Calculated properties

## the reaction Al(CH3)2Cl* + RuCl2(CO)3* → Al(CH3)2Cl2* + RuCl(CO)3* on Al-terminated RuAl(100)
harmonic transition-state theory on r2SCAN+rVV10//rev-vdW-DF2 results
remark: the same calculation in rev-vdW-DF2 missed its lab check on barriers; close to its periodic image, so may depend on the cell's size; no saddle, as the path falls straight to the products
log10 of the forward rate constant in s⁻¹ (200 °C, per site at unit coverages): 10.8
log10 of the forward rate constant in s⁻¹ (300 °C, per site at unit coverages): 11.1
log10 of the forward rate constant in s⁻¹ (400 °C, per site at unit coverages): 11.2
log10 of the backward rate constant in s⁻¹ (300 °C, per site at unit coverages): 6.6

## the reaction CH3CHC* → CH2CHC* + H* on Si-terminated HfSi(210) (axes b < c < a)
harmonic transition-state theory on optB88-vdW//rev-vdW-DF2 results
remark: the same calculation in rev-vdW-DF2 missed its lab check on barriers
log10 of the forward rate constant in s⁻¹ (200 °C): 6.7
log10 of the forward rate constant in s⁻¹ (300 °C): 7.7
log10 of the forward rate constant in s⁻¹ (400 °C): 8.4
log10 of the backward rate constant in s⁻¹ (300 °C, per site at unit coverages): 8.3

## reaction SiH4* + Cl* → SiH3* + HCl* on Sc/Si-terminated ScSi(010) (axes c < a < b)
harmonic transition-state theory on rev-vdW-DF2 results
remark: this method missed its lab check on barriers; the program warned about an electronic state; freeing the products takes more than this barrier; probably too high; no saddle, and the path may rise further; a reactant or product has no intact minimum
log10 of the forward rate constant in s⁻¹ (200 °C, per site at unit coverages): -11.4
log10 of the forward rate constant in s⁻¹ (300 °C, per site at unit coverages): -6.9
log10 of the forward rate constant in s⁻¹ (400 °C, per site at unit coverages): -3.7

## reaction Ru(CH2C(CH)CH2)* → Ru* + CH2C(CH)CH2* on Ru/Si-terminated CsCl-type RuSi(110)
harmonic transition-state theory on RPBE//rev-vdW-DF2 results
log10 of the forward rate constant in s⁻¹ (200 °C): -5.9
log10 of the forward rate constant in s⁻¹ (300 °C): -2.6
log10 of the forward rate constant in s⁻¹ (400 °C): -0.3
log10 of the backward rate constant in s⁻¹ (300 °C, per site at unit coverages): 8.3

## reaction Co(CH3CH(CH2)NC(CH3)NCH(CH3)CH3)(iPr-amd)* → Co(iPr-amd)* + CH3CH(CH2)NC(CH3)NCH(CH3)CH3* on Co/Si-terminated CoSi(100), iPr-amd: N,N'-diisopropylacetamidinate
harmonic transition-state theory on r2SCAN+rVV10//rev-vdW-DF2 results
remark: the same calculation in rev-vdW-DF2 missed its lab check on barriers; the energy of spin polarization is rev-vdW-DF2's; the barrier may be far too high, as the path may not begin at the reactant's lowest pose; an earlier saddle may be higher; no saddle was found on the path; the slab's lower magnetic state isn't used
log10 of the forward rate constant in s⁻¹ (200 °C): 3.9
log10 of the forward rate constant in s⁻¹ (300 °C): 5.7
log10 of the forward rate constant in s⁻¹ (400 °C): 7.0
log10 of the backward rate constant in s⁻¹ (300 °C, per site at unit coverages): -0.8

## the reaction Ni(acac)2* → Ni(CH3C(O)CC(CH3)O)(acac)* + H* on Al/Ni-terminated NiAl(110) precovered with 1.8 acac per nm², 1.64 nm² cell, acac: acetylacetonate
harmonic transition-state theory on r2SCAN+rVV10//rev-vdW-DF2 results
remark: the same calculation in rev-vdW-DF2 missed its lab check on clean surfaces' barriers; may be too fast, as any rise to the separated fragments isn't counted
log10 of the forward rate constant in s⁻¹ (200 °C): 0.4
log10 of the forward rate constant in s⁻¹ (300 °C): 2.6
log10 of the forward rate constant in s⁻¹ (400 °C): 4.2
log10 of the reaction probability per collision from the gas (300 °C, if the layer doesn't block it): 0.0

## ALD surface step SiH₄* + Br* → SiH₃* + HBr* on Mo(110) with 6.2 nm⁻² of preadsorbed Br, 1.12 nm² cell
harmonic transition-state theory on rev-vdW-DF2 results
remark: this method missed its lab check on clean surfaces' barriers; an adsorbed state may be short-lived; it may split as it lands; the barrier may be too high, as the path starts above the reactants' lowest state; only an estimate, as no saddle converged; further bonds break past the saddle
log10 of the forward rate constant in s⁻¹ (200 °C, per site at unit coverages): -8.4
log10 of the forward rate constant in s⁻¹ (300 °C, per site at unit coverages): -4.2
log10 of the forward rate constant in s⁻¹ (400 °C, per site at unit coverages): -1.3

## *Si(CH₃)(OC(CH₃)(CHC(CH₃)(O))) → *SiOC(CH₃)(CHC(CH₃)(O)) + *CH₃ step on cobalt (0001)
harmonic transition-state theory on RPBE//rev-vdW-DF2 results
log10 of the forward rate constant in s⁻¹ (200 °C): -6.3
log10 of the forward rate constant in s⁻¹ (300 °C): -2.9
log10 of the forward rate constant in s⁻¹ (400 °C): -0.5
log10 of the backward rate constant in s⁻¹ (300 °C, per site at unit coverages): 2.5

## the reaction SiCl2F* → SiCl2* + F* on Ni/Si-terminated NiSi(010) (axes b < a < c)
harmonic transition-state theory on RPBE//rev-vdW-DF2 results
log10 of the forward rate constant in s⁻¹ (200 °C): 8.9
log10 of the forward rate constant in s⁻¹ (300 °C): 9.5
log10 of the forward rate constant in s⁻¹ (400 °C): 10.0
log10 of the backward rate constant in s⁻¹ (300 °C, per site at unit coverages): 4.4

## the reaction Cu(hfac)* → Cu(CF3C(O)CC(CF3)O)* + H* on Cu(111), hfac: hexafluoroacetylacetonate
harmonic transition-state theory on r2SCAN+rVV10//rev-vdW-DF2 results
remark: the same calculation in rev-vdW-DF2 missed its lab check on barriers
log10 of the forward rate constant in s⁻¹ (200 °C): -9.5
log10 of the forward rate constant in s⁻¹ (300 °C): -5.5
log10 of the forward rate constant in s⁻¹ (400 °C): -2.6
log10 of the backward rate constant in s⁻¹ (300 °C, per site at unit coverages): -1.8

## CH₂CH* ⟶ C₂H₂* + H* at the Si-terminated (011) facet of IrSi (lattice constants b < a < c)
harmonic transition-state theory on r2SCAN+rVV10//rev-vdW-DF2 results
remark: the same calculation in rev-vdW-DF2 missed its lab check on barriers
log10 of the forward rate constant in s⁻¹ (200 °C): 3.5
log10 of the forward rate constant in s⁻¹ (300 °C): 5.2
log10 of the forward rate constant in s⁻¹ (400 °C): 6.4
log10 of the backward rate constant in s⁻¹ (300 °C, per site at unit coverages): 5.1

## surface reaction TaNI₂(ads) → TaI₂(ads) + N(ads) on ε-TaN(101̄1) with N termination
harmonic transition-state theory on RPBE//rev-vdW-DF2 results
log10 of the forward rate constant in s⁻¹ (200 °C): -4.9
log10 of the forward rate constant in s⁻¹ (300 °C): -1.8
log10 of the forward rate constant in s⁻¹ (400 °C): 0.4
log10 of the backward rate constant in s⁻¹ (300 °C, per site at unit coverages): 8.4